r2SCAN+rVV10 predicts that PbGeS2 [Pmn21] has a rigidity modulus of 23 GPa and a Young's modulus of 56 GPa.